First-principles data

compound & case & method & remark & result \\
\hline
an intermediate of the gas-phase oxidative addition RuCl2(CO)2 + CH4 → RuH(CH3)Cl2(CO)2 & singlet, with both the old and the new bonds & ωB97M-V//ωB97X-D3(BJ) & not checked against measurements & enthalpy relative to the separated reactants at 298 K -25.8 kJ/mol \\
P-site-doped AlP (F-43m) with 3.8×10²⁰ S atoms per cm³ (1.56% of that sublattice) & periodic dopants in charge state q = 0, undoped lattice parameters from r2SCAN, w/o SOC & r²SCAN & the same calculation in HSE06 missed its lab check & calculated shift in bandgap energy from the undoped to the doped crystal (host-like band edges) -0.006 eV \\
AlN & Ga–H complex ($\mathrm{Ga_{Al}}$–$\mathrm{H_{i}}$), charge 0, spin 1/2, about Cs symmetry, nucleus: Al with 4 N at 1.88 to 1.90 Å, 3.97 Å from the atom with the most spin, mean of 2 alike & HSE & this charge is never the stable one; the isotropic part lacks core polarization & smallest-magnitude principal value of the ²⁷Al hyperfine tensor 21.5 MHz; ²⁷Al principal hyperfine constant A$_{ii}$ (middle in magnitude) 21.6 MHz; largest-magnitude principal value of the ²⁷Al hyperfine tensor 29.5 MHz \\
hydroxylated ($\bar{1}$11) surface of monoclinic HfO$_{2}$ (2.3 terminal OH/nm², 2.3 bridging OH/nm², 2.3 H$_{2}$O/nm²) & Cl atom (bonded to Hf, and to Hf of the surface) of intact adsorbed HfCl4, adsorption density 0.76 nm⁻² & PBEsol ΔSCF on r2SCAN+rVV10 geometries & its lab check passed, but had no case like this; a bond of the surface opens & Cl 2p3/2 BE (vs. E$_{vac}$ of the adsorbate-free surface, one-point calibration to experiment) 203.98 eV \\
pristine NiO(100) surface & etch step *OH + *OH → *O + H2O(g) (H2O forming from OH and a neighbouring OH; once the site has reacted with 2 HBr), simulation cell with a 1.38 nm² cross-section parallel to the surface & RPBE//r2SCAN+rVV10 & not checked against measurements; no Hubbard U; other bonds change too; the initial surface may have a lower form & ΔE$_{rxn}$ including desorption of the products 0.08 eV \\
inward transport of oxygen atoms at the (0001)-oriented ruthenium surface & most weakly bound O adatom at a coverage of 15.7 atoms/nm² (9 per cell), the rest remaining adsorbed, from its most stable surface site to its most stable subsurface site within 2.15 Å of the surface & BEEF-vdW + harmonic transition-state theory on rescaled rev-vdW-DF2 geometries and vibrations & not checked against measurements & decimal logarithm of the rate constant k in reciprocal seconds at 200 °C -36.4; decimal logarithm of the rate constant k in reciprocal seconds at 300 °C -27.8; decimal logarithm of the rate constant k in reciprocal seconds at 400 °C -21.7 \\
dimerized Si(100) (2×1) with a single Br chemisorbed on every dimer atom & one impact of a neutral 25 eV Kr atom, normal incidence, aimed 0.1 Å from the highest Si atom, on a line passing 0.77 Å from an Br 2.1 Å above the top and 0.10 Å from an Si at the top, slab at 0 K & RPBE on r2SCAN geometries & not checked against measurements; one trajectory, not a mean & residual energy change ΔE (relaxed slab and departed species at rest minus unperturbed slab and free projectile) 5.52 eV \\
O vacancy in the interfacial region between Al$_{2}$O$_{3}$ and the In-terminated InP(001) substrate & 4.6 Å into the amorphous Al2O3 from interface 1, the upper cation-terminated (001) face of InP against Al2O3, at a site bonded to 3 Al, Fermi level at the VBM of InP, against O2 molecules & HSE & one site in one model; a charge may be bound only by the small cell; not checked against measurements & formation energy (q = +1) 3.71 eV \\
SiMe3(NMe2) adsorbed on fluorinated monoclinic ZrO2(001), with 7.5 bridging F per nm² & coverage 0.93 per nm², intact & ωB97M-V//r2SCAN+rVV10 & not checked against measurements & adsorption energy (negative if bound) -1.36 eV \\
N on O's site near the interface of amorphous HfO2 on amorphous InGa3Zn2O8 & 0.1 Å into the amorphous InGa3Zn2O8 from interface 1, at a site bonded to 2 Hf + 1 In & TASK & one site in one model; one charge is only metastable; the glass itself may hold the carrier; includes a wider rearrangement of the stack; not converged with the cell's size; its depth differs with its charge; the same calculation in HSE06 missed its lab check & ε(+2/+1) − E$_{VBM}$, a-InGa$_{3}$Zn$_{2}$O$_{8}$ 2.73 eV \\
Ga on Al's site near the interface of amorphous Al2O3 on amorphous InGa3Zn2O8 & 0.2 Å into the amorphous InGa3Zn2O8 from interface 1, at a site bonded to 5 O, Fermi level at the VBM of amorphous InGa3Zn2O8, against α-Ga and fcc Al & HSE & one site in one model; a hybrid's energy for a metal is a doubtful reference; not checked against measurements & formation energy (q = 0) 2.98 eV \\
amorphous In-Ga oxide (In:Ga = 1:5) & Ga atom (bonded to 4 O; to 5 O without the defect; 2.22 Å from the defect) at an O vacancy (charge +2; the missing O was bonded to 3 Ga; nearest metals Ga at 2.2 Å, Ga at 2.6 Å, Ga at 2.9 Å, Ga at 3.1 Å and Ga at 3.1 Å) & LAK on r2SCAN geometries & such values missed their lab check; a learned potential made the glass & C_Q(⁷¹Ga) -15.4 MHz \\
a shorted capacitor of wurtzite Al0.67Sc0.33N (0001) between Ir(111) electrodes & 8 cation planes thick, ordered alloy with zigzag chains of the rarer cation, fcc Ir strained to fit the film, abrupt single-domain model, polarized from bottom to top, with one N vacancy in the outermost layer at the top interface, one per 55 Å², neutral cell, planes counted from the interface that the polarization points away from & r2SCAN+rVV10 & not checked against measurements & defect-induced band shift in cation layer 7 with respect to the Fermi level -0.43 eV; defect-induced band shift in cation layer 8 with respect to the Fermi level -0.43 eV \\
amorphous In-Zn mixed oxide with a molar In-to-Zn ratio of 1:3 & O atom (neighbours Zn at 1.93 Å (which has 4 O), Zn at 1.97 Å (4 O), In at 2.15 Å (5 O), In at 2.24 Å (6 O)), quenched sample no. 6, free of defects & r2SCAN ΔSCF & not checked against measurements; a learned potential made the glass & O 1s core-level binding energy shift relative to the O average in the defect-free film 0.59 eV \\
B substituting for Si at the coincidence interface of tetragonal MoSi$_{2}$(110) with N-terminated TiN(111) & most compressed Si site, solute density 1/0.71 nm⁻², coincidence cell 4:9, twist 0.1°, ε(TiN) = 0.9%, 0.6% & r²SCAN & not checked against measurements; an idealized interface, with no sites tried inside the TiN & bulk-to-segregation-site energy difference for the solute, substitutional in bulk MoSi$_{2}$ as reference (negative = exothermic segregation) -0.71 eV \\
CO$_{2}$* → CO* + O* on Rh(211) at a CO precoverage of 9.4 nm⁻² & 1.07 nm² of surface per periodic cell & harmonic transition-state theory on rev-vdW-DF2 & this method missed its lab check on clean surfaces' barriers & log10 of the forward rate constant in s⁻¹ at 200 °C -2.4; log10 of the forward rate constant in s⁻¹ at 300 °C -0.1; log10 of the forward rate constant in s⁻¹ at 400 °C 1.5; log10 k$_{b}$ (s⁻¹ per site, unit coverages) at 300 °C 4.5; log10 of the probability of reaction per impinging gas molecule at 300 °C, provided the layer does not block it -12.9 \\